Simulation summary

Task: estimate the rev-vdW-DF2 result for CH3C(O)2CHC(CH3)O_ads on ruthenium (0001).
Answer: d_min(O–Ru), adsorbate O to surface Ru 1.95 Å, d_min(C–Ru), adsorbate C to surface Ru 2.19 Å, maximum C–C bond distance in the adsorbate 1.54 Å and longest intra-adsorbate C-O bond length 1.42 Å